Relaxed structures from a DFT study of interstitial Ta at the perfect screw dislocation in Si (Fd-3m)

They can include metastable forms and reference structures, such as a clean host or a free molecule. Learned potentials proposed many of the starting structures, and made any amorphous part.

The defect in the dipole's cell (Si576Ta, charge +1), relaxed in r2SCAN:
577
Lattice="20.3435 -18.8596 1.9249 19.8426 18.8596 -1.9245 0 0 15.3992" pbc="T T T"
Si 28.89 9.827 -0.942
Si 13.284 8.967 -0.723
Si 26.653 9.094 -0.717
Si 13.28 6.61 -0.644
Si 15.502 9.774 -0.569
Si 24.411 13.01 -0.571
Si 17.767 5.875 -0.466
Si 24.436 5.935 -0.516
Si 19.975 9.04 -0.495
Si 22.196 9.846 -0.531
Si 15.5 12.134 -0.544
Si 22.188 12.204 -0.483
Si 17.719 12.934 -0.453
Si 19.985 6.683 -0.447
Si 17.797 3.521 -0.32
Si 17.695 15.289 -0.324
Si 19.907 16.105 -0.293
Si 13.576 -0.451 0.048
Si 26.653 -0.379 0.045
Si 15.743 0.362 -0.029
Si 22.269 0.416 -0.035
Si 32.498 0.357 -0.032
Si 39.07 0.391 0.01
Si 19.841 18.455 -0.034
Si 5.589 0.439 0.082
Si 24.638 -3.512 0.389
Si 13.508 -2.809 0.359
Si 28.739 0.584 0.371
Si 5.483 2.782 0.358
Si 34.54 3.493 0.41
Si 26.857 -2.706 0.528
Si 11.321 -3.696 0.646
Si 32.323 2.683 0.555
Si 7.717 3.502 0.604
Si 11.308 -6.014 0.723
Si 7.71 5.876 0.696
Si 29.146 -6.683 0.818
Si 30.015 6.689 0.87
Si 30.023 9.046 0.935
Si 9.926 6.642 1.038
Si 9.926 9.005 0.952
Si 9.055 -6.675 1.052
Si 31.373 -5.937 1.131
Si 31.385 -3.573 1.197
Si 27.764 6.02 1.189
Si 12.164 9.742 1.164
Si 12.207 2.676 1.344
Si 27.755 3.701 1.271
Si 14.413 5.839 1.328
Si 25.543 9.861 1.254
Si 25.543 12.223 1.309
Si 6.76 -2.664 1.38
Si 16.635 6.643 1.431
Si 23.323 6.712 1.42
Si 16.628 8.999 1.373
Si 23.318 9.069 1.38
Si 18.847 9.805 1.428
Si 14.383 12.9 1.375
Si 4.541 -3.486 1.502
Si 33.598 -2.803 1.507
Si 25.572 2.798 1.548
Si 14.429 3.482 1.484
Si 21.106 5.906 1.489
Si 18.838 12.161 1.467
Si 21.055 12.967 1.464
Si 10.287 -0.548 1.603
Si 18.92 2.737 1.642
Si 21.131 3.55 1.628
Si 21.024 15.321 1.604
Si 33.567 -0.459 1.87
Si 23.337 -0.381 1.936
Si 2.189 0.414 1.914
Si 12.408 0.354 1.882
Si 18.992 0.388 1.919
Si 25.5 0.439 1.881
Si 35.76 0.368 1.933
Si 16.786 -0.429 1.96
Si 6.669 -0.341 2.029
Si 19.164 -16.117 2.188
Si 21.373 -15.305 2.205
Si 21.279 -3.54 2.205
Si 16.837 -2.782 2.185
Si 21.351 -12.95 2.334
Si 19.091 -6.697 2.336
Si 21.309 -5.894 2.343
Si 14.624 -3.584 2.29
Si 23.489 -2.725 2.251
Si 35.671 2.713 2.28
Si 4.359 3.569 2.285
Si 16.89 -12.208 2.38
Si 23.569 -12.151 2.405
Si 16.88 -9.852 2.428
Si 23.566 -9.794 2.435
Si 19.102 -9.053 2.381
Si 14.635 -5.937 2.422
Si 14.668 -13.006 2.478
Si 25.789 -6.637 2.5
Si 10.155 -2.77 2.514
Si 12.416 -9.077 2.633
Si 25.786 -8.992 2.567
Si 12.419 -6.731 2.636
Si 28.036 -3.508 2.552
Si 31.159 3.5 2.591
Si 28.024 -5.875 2.678
Si 8.812 2.863 2.651
Si 31.157 5.865 2.717
Si 28.779 0.588 2.829
Si 8.706 0.558 2.93
Si 28.893 9.839 2.913
Si 7.934 -5.86 3.042
Si 11.06 5.84 3.031
Si 32.517 -6.769 3.065
Si 30.267 -2.816 3.11
Si 28.914 2.889 3.113
Si 13.286 8.972 3.134
Si 7.945 -3.492 3.158
Si 11.061 3.476 3.177
Si 13.288 6.616 3.212
Si 26.663 6.726 3.175
Si 26.663 9.083 3.155
Si 24.444 5.934 3.341
Si 15.508 9.767 3.284
Si 22.191 9.84 3.319
Si 15.506 12.121 3.309
Si 24.407 13.002 3.272
Si 34.719 -3.605 3.424
Si 17.758 5.87 3.384
Si 19.978 6.677 3.401
Si 19.971 9.034 3.354
Si 22.186 12.197 3.365
Si 17.719 12.935 3.402
Si 36.925 -2.789 3.547
Si 3.391 -2.72 3.485
Si 15.568 2.699 3.471
Si 17.784 3.514 3.527
Si 24.466 3.579 3.475
Si 17.694 15.292 3.535
Si 22.255 2.768 3.574
Si 19.903 16.106 3.565
Si 3.232 -0.381 3.829
Si 36.88 -0.439 3.819
Si 26.77 -0.332 3.756
Si 15.611 0.358 3.833
Si 30.428 -0.601 3.946
Si 13.385 -0.457 3.932
Si 20.118 -0.4 3.871
Si 5.4 0.432 3.903
Si 22.312 0.419 3.857
Si 32.529 0.365 3.865
Si 39.081 0.384 3.858
Si 19.821 18.453 3.851
Si 22.491 -16.096 4.106
Si 18.042 -15.337 4.148
Si 17.956 -3.566 4.125
Si 20.167 -2.752 4.102
Si 24.64 -3.492 4.229
Si 13.494 -2.8 4.209
Si 5.469 2.79 4.21
Si 18.013 -12.981 4.283
Si 24.686 -12.937 4.333
Si 20.233 -12.177 4.269
Si 20.224 -9.82 4.307
Si 22.446 -9.019 4.345
Si 15.759 -6.72 4.334
Si 22.439 -6.661 4.291
Si 17.978 -5.921 4.255
Si 26.859 -2.67 4.335
Si 34.53 3.496 4.263
Si 13.544 -12.23 4.448
Si 15.762 -9.076 4.369
Si 24.662 -5.855 4.381
Si 32.314 2.687 4.411
Si 26.909 -12.16 4.499
Si 13.543 -9.877 4.509
Si 26.908 -9.807 4.507
Si 11.26 -3.519 4.461
Si 7.655 3.677 4.491
Si 11.267 -5.893 4.56
Si 7.668 5.994 4.561
Si 29.137 -9.059 4.746
Si 29.142 -6.702 4.664
Si 30.022 6.665 4.706
Si 9.927 9.009 4.801
Si 30.023 9.028 4.776
Si 9.051 -6.658 4.909
Si 9.921 6.653 4.883
Si 31.397 -6.051 4.965
Si 31.414 -3.734 5.002
Si 12.164 9.736 5.03
Si 27.808 5.897 5.052
Si 25.532 9.875 5.099
Si 6.77 -2.695 5.202
Si 12.216 2.647 5.223
Si 27.825 3.525 5.152
Si 14.411 5.828 5.184
Si 16.628 8.996 5.229
Si 23.314 9.068 5.23
Si 25.531 12.229 5.161
Si 14.384 12.882 5.227
Si 4.548 -3.502 5.342
Si 14.436 3.467 5.342
Si 21.101 5.907 5.337
Si 16.633 6.638 5.286
Si 23.319 6.71 5.268
Si 18.849 9.803 5.279
Si 18.844 12.16 5.317
Si 21.063 12.97 5.314
Si 33.587 -2.845 5.353
Si 25.597 2.788 5.402
Si 8.688 0.529 5.452
Si 18.914 2.737 5.486
Si 21.125 3.552 5.471
Si 21.037 15.327 5.452
Si 33.633 -0.497 5.722
Si 6.568 -0.372 5.735
Si 18.982 0.386 5.74
Si 25.735 0.449 5.725
Si 16.789 -0.432 5.761
Si 23.498 -0.369 5.788
Si 2.187 0.411 5.818
Si 35.794 0.356 5.798
Si 12.303 0.324 5.877
Si 19.162 -16.125 6.038
Si 16.831 -2.782 6.026
Si 21.374 -15.316 6.054
Si 14.619 -3.589 6.135
Si 21.295 -3.529 6.057
Si 23.511 -2.715 6.102
Si 35.661 2.7 6.127
Si 4.354 3.567 6.141
Si 21.352 -12.961 6.183
Si 16.887 -12.206 6.232
Si 19.103 -9.048 6.233
Si 19.097 -6.692 6.189
Si 21.317 -5.886 6.194
Si 14.666 -13.006 6.336
Si 23.572 -12.161 6.255
Si 16.881 -9.849 6.279
Si 23.564 -9.805 6.283
Si 25.782 -6.666 6.341
Si 14.635 -5.943 6.262
Si 25.791 -9.027 6.409
Si 12.411 -6.723 6.436
Si 27.993 -3.517 6.363
Si 30.328 -0.609 6.386
Si 8.821 2.751 6.359
Si 31.143 3.503 6.446
Si 12.41 -9.079 6.452
Si 28.006 -5.884 6.517
Si 10.164 -2.879 6.507
Si 31.145 5.87 6.572
Si 30.244 -2.9 6.817
Si 10.267 -0.575 6.782
Si 28.89 9.825 6.753
Si 32.516 -6.781 6.935
Si 7.917 -5.856 6.9
Si 11.042 5.841 6.876
Si 7.916 -3.493 7.036
Si 11.031 3.474 7
Si 26.658 6.727 6.978
Si 13.284 8.96 6.991
Si 26.659 9.078 6.979
Si 28.961 2.736 7.067
Si 13.28 6.605 7.064
Si 15.503 9.766 7.138
Si 24.412 13.011 7.13
Si 17.767 5.875 7.237
Si 24.443 5.928 7.182
Si 19.975 9.039 7.206
Si 22.196 9.845 7.17
Si 15.504 12.124 7.165
Si 22.19 12.203 7.218
Si 17.721 12.929 7.249
Si 34.72 -3.626 7.266
Si 3.412 -2.72 7.328
Si 15.586 2.704 7.329
Si 24.459 3.572 7.315
Si 19.984 6.683 7.253
Si 36.915 -2.791 7.407
Si 22.248 2.766 7.413
Si 17.796 3.522 7.38
Si 17.699 15.284 7.381
Si 19.909 16.104 7.409
Si 32.263 0.342 7.544
Si 13.573 -0.451 7.747
Si 3.368 -0.377 7.687
Si 20.1 -0.402 7.695
Si 36.833 -0.442 7.709
Si 15.739 0.364 7.671
Si 22.313 0.414 7.656
Si 39.033 0.383 7.73
Si 19.84 18.455 7.664
Si 26.794 -0.341 7.771
Si 5.593 0.439 7.784
Si 20.164 -2.752 7.947
Si 28.994 0.491 7.9
Si 22.484 -16.095 7.967
Si 18.032 -15.341 7.997
Si 17.951 -3.561 7.971
Si 18.01 -12.985 8.131
Si 20.23 -12.182 8.115
Si 22.439 -6.666 8.14
Si 17.971 -5.917 8.104
Si 24.644 -3.506 8.076
Si 13.507 -2.808 8.059
Si 5.485 2.783 8.058
Si 34.506 3.475 8.108
Si 24.686 -12.939 8.192
Si 20.223 -9.825 8.155
Si 15.757 -9.074 8.219
Si 22.445 -9.023 8.193
Si 15.751 -6.717 8.185
Si 24.662 -5.867 8.225
Si 26.862 -2.69 8.196
Si 13.531 -12.215 8.298
Si 11.321 -3.697 8.345
Si 32.276 2.661 8.255
Si 7.718 3.504 8.305
Si 26.902 -12.143 8.397
Si 13.528 -9.852 8.356
Si 26.902 -9.796 8.383
Si 11.308 -6.015 8.422
Si 7.71 5.878 8.397
Si 29.13 -6.701 8.506
Si 29.137 -9.059 8.597
Si 30.017 6.683 8.56
Si 30.021 9.041 8.629
Si 9.055 -6.678 8.749
Si 9.925 6.646 8.74
Si 9.923 9.009 8.653
Si 31.367 -5.995 8.8
Si 31.332 -3.647 8.83
Si 27.764 3.65 8.938
Si 27.775 5.984 8.881
Si 12.157 9.758 8.87
Si 25.546 9.856 8.947
Si 12.207 2.676 9.044
Si 14.413 5.84 9.035
Si 25.545 12.219 9.006
Si 6.763 -2.663 9.08
Si 16.634 6.643 9.135
Si 23.327 6.709 9.115
Si 16.628 9 9.08
Si 23.32 9.067 9.078
Si 18.848 9.804 9.129
Si 14.372 12.913 9.069
Si 4.544 -3.486 9.202
Si 33.547 -2.874 9.171
Si 25.576 2.792 9.248
Si 14.429 3.483 9.187
Si 21.108 5.904 9.186
Si 18.84 12.16 9.169
Si 21.057 12.967 9.164
Si 10.287 -0.547 9.303
Si 18.921 2.736 9.339
Si 21.133 3.548 9.322
Si 21.028 15.321 9.303
Si 33.41 -0.52 9.493
Si 23.384 -0.381 9.634
Si 2.189 0.416 9.611
Si 12.408 0.354 9.582
Si 18.995 0.386 9.607
Si 25.568 0.438 9.58
Si 35.642 0.372 9.646
Si 16.787 -0.43 9.653
Si 6.676 -0.34 9.729
Si 19.149 -16.123 9.891
Si 21.363 -15.31 9.906
Si 21.288 -3.54 9.905
Si 16.837 -2.782 9.883
Si 23.503 -2.728 9.947
Ta 30.701 -0.435 9.862
Si 21.344 -12.955 10.034
Si 19.092 -6.699 10.035
Si 21.312 -5.895 10.042
Si 14.623 -3.584 9.989
Si 35.634 2.724 9.987
Si 4.36 3.572 9.984
Si 16.878 -12.218 10.079
Si 23.563 -12.156 10.105
Si 16.875 -9.858 10.127
Si 23.561 -9.8 10.134
Si 19.099 -9.056 10.08
Si 14.635 -5.938 10.12
Si 14.65 -13.017 10.177
Si 25.779 -6.647 10.195
Si 27.994 -3.532 10.2
Si 10.155 -2.77 10.213
Si 12.415 -9.08 10.328
Si 25.781 -9 10.265
Si 12.418 -6.733 10.333
Si 31.135 3.512 10.3
Si 28.013 -5.892 10.374
Si 8.815 2.865 10.352
Si 31.148 5.876 10.417
Si 8.71 0.56 10.632
Si 28.894 9.836 10.61
Si 7.935 -5.862 10.741
Si 30.199 -2.787 10.684
Si 11.06 5.845 10.732
Si 32.501 -6.748 10.77
Si 28.879 2.926 10.842
Si 13.279 8.99 10.84
Si 26.665 9.077 10.847
Si 7.946 -3.494 10.857
Si 11.063 3.479 10.877
Si 13.286 6.629 10.916
Si 26.665 6.718 10.862
Si 28.72 0.623 11.004
Si 24.444 5.934 11.038
Si 15.502 9.781 10.984
Si 22.193 9.839 11.016
Si 15.495 12.141 11.009
Si 24.408 13.001 10.968
Si 34.699 -3.585 11.12
Si 17.76 5.868 11.083
Si 19.979 6.677 11.099
Si 19.972 9.033 11.053
Si 22.187 12.196 11.064
Si 17.715 12.94 11.097
Si 36.914 -2.786 11.239
Si 3.394 -2.718 11.183
Si 15.569 2.697 11.169
Si 17.785 3.512 11.225
Si 24.46 3.579 11.169
Si 17.69 15.297 11.229
Si 22.251 2.768 11.269
Si 19.902 16.108 11.259
Si 3.24 -0.379 11.522
Si 26.691 -0.387 11.543
Si 36.85 -0.435 11.5
Si 15.611 0.356 11.528
Si 22.304 0.417 11.534
Si 39.064 0.388 11.537
Si 19.827 18.457 11.528
Si 13.385 -0.458 11.629
Si 20.112 -0.402 11.556
Si 5.406 0.435 11.599
Si 32.475 0.522 11.652
Si 22.492 -16.095 11.804
Si 18.023 -15.347 11.848
Si 17.957 -3.567 11.822
Si 20.17 -2.754 11.799
Si 24.642 -3.506 11.93
Si 13.493 -2.801 11.908
Si 5.473 2.793 11.908
Si 18.003 -12.986 11.982
Si 24.687 -12.934 12.032
Si 20.226 -12.183 11.968
Si 20.22 -9.824 12.007
Si 22.443 -9.024 12.045
Si 15.759 -6.719 12.032
Si 22.436 -6.666 11.992
Si 17.978 -5.921 11.953
Si 26.877 -2.714 12.047
Si 34.551 3.56 11.978
Si 13.539 -12.225 12.148
Si 15.761 -9.074 12.067
Si 24.66 -5.866 12.082
Si 32.33 2.819 12.145
Si 26.911 -12.154 12.199
Si 13.54 -9.874 12.207
Si 26.911 -9.799 12.207
Si 11.26 -3.521 12.159
Si 7.659 3.682 12.19
Si 11.267 -5.894 12.258
Si 30.379 -0.308 12.344
Si 7.671 6.001 12.261
Si 29.141 -9.045 12.447
Si 29.142 -6.685 12.364
Si 30.016 6.671 12.413
Si 9.93 9.023 12.501
Si 30.02 9.032 12.479
Si 9.052 -6.661 12.607
Si 9.924 6.664 12.582
Si 31.381 -5.969 12.656
Si 31.362 -3.621 12.655
Si 12.157 9.782 12.728
Si 27.792 5.929 12.763
Si 25.533 9.875 12.793
Si 6.771 -2.695 12.901
Si 12.217 2.646 12.922
Si 27.788 3.567 12.876
Si 14.412 5.828 12.88
Si 16.627 9.001 12.924
Si 23.314 9.069 12.928
Si 25.532 12.229 12.857
Si 14.376 12.924 12.924
Si 4.549 -3.502 13.04
Si 33.563 -2.794 13.035
Si 14.438 3.466 13.04
Si 21.101 5.907 13.034
Si 16.633 6.641 12.983
Si 23.318 6.712 12.965
Si 18.849 9.805 12.976
Si 18.841 12.163 13.014
Si 21.061 12.972 13.011
Si 25.573 2.791 13.104
Si 21.035 15.329 13.148
Si 8.69 0.53 13.152
Si 18.913 2.736 13.184
Si 21.123 3.552 13.169
Si 6.569 -0.372 13.434
Si 33.647 -0.443 13.41
Si 18.977 0.385 13.43
Si 25.627 0.445 13.444
Si 16.787 -0.434 13.455
Si 23.424 -0.376 13.491
Si 2.192 0.414 13.504
Si 35.817 0.375 13.484
Si 12.305 0.323 13.576
Si 19.16 -16.123 13.733
Si 21.374 -15.315 13.75
Si 16.831 -2.783 13.723
Si 14.619 -3.59 13.834
Si 21.294 -3.532 13.756
Si 23.512 -2.721 13.805
Si 35.679 2.719 13.824
Si 4.357 3.57 13.838
Si 21.352 -12.959 13.881
Si 16.902 -12.182 13.932
Si 19.109 -9.04 13.932
Si 19.098 -6.687 13.889
Si 21.317 -5.886 13.895
Si 14.683 -12.959 14.039
Si 23.573 -12.158 13.954
Si 16.889 -9.832 13.979
Si 23.566 -9.802 13.983
Si 25.787 -6.659 14.046
Si 14.635 -5.943 13.961
Si 25.794 -9.022 14.111
Si 12.41 -6.722 14.136
Si 28.002 -3.512 14.096
Si 8.822 2.752 14.057
Si 12.409 -9.078 14.152
Si 28.015 -5.88 14.228
Si 10.165 -2.88 14.206
Si 31.126 3.516 14.186
Si 31.139 5.882 14.282
Si 10.269 -0.575 14.481
Si 32.5 -6.718 14.636
Si 7.918 -5.858 14.599
Si 30.254 -2.891 14.57
Si 11.044 5.842 14.573
Si 7.916 -3.493 14.735
Si 30.435 -0.556 14.682
Si 11.031 3.475 14.698
Si 26.644 6.75 14.686
Si 28.913 2.782 14.794
Si 34.701 -3.578 14.963
Si 3.41 -2.72 15.025
Si 15.587 2.702 15.027
Si 24.448 3.579 15.021
Si 36.916 -2.779 15.096
Si 22.238 2.769 15.115
Si 3.362 -0.378 15.382
Si 20.071 -0.403 15.396
Si 36.885 -0.431 15.384
Si 20.159 -2.753 15.646
Si 22.488 -16.093 15.663
Si 18.047 -15.331 15.695
Si 17.947 -3.562 15.67
Si 18.018 -12.975 15.83
Si 20.236 -12.177 15.815
Si 22.437 -6.666 15.842
Si 17.969 -5.917 15.804
Si 24.689 -12.934 15.891
Si 20.226 -9.821 15.855
Si 15.757 -9.071 15.92
Si 22.447 -9.022 15.893
Si 15.749 -6.716 15.885
Si 24.66 -5.869 15.93
Si 13.532 -12.208 16.005
Si 26.906 -12.136 16.097
Si 13.527 -9.847 16.059
Si 26.909 -9.786 16.085
Si 29.145 -9.046 16.3
